| Crystal | Space group | System | Method | Theoretical E_gap [eV] |
|---|---|---|---|---|
| CoPdNi₂N | P4/mmm | - | PBEsol+DMFT | 0.00 |
| copper germanium telluride | Imm2 | -0.75% uniaxial strain along [001] | HSE | 0.00 |
| Li2MgC2O6 | R-3m | - | HSE | 5.32 |
| Ti2TaNi | P4/mmm | on the lattice of Ti2MoNi | HSE | 0.00 |
| CdZn2S2Se | Imm2 | - | GLLB-SC | 2.27 |
| ordered Al₀.₅Ga₀.₅OCl | Pmm2 | on the lattice of AlInO2Cl2 | DD-RSH-CAM | 7.22 |
| InGa3P4 | R3m | - | HSE | 1.91 |
| YAgTe₂ | P2/m | - | HSE | 1.43 |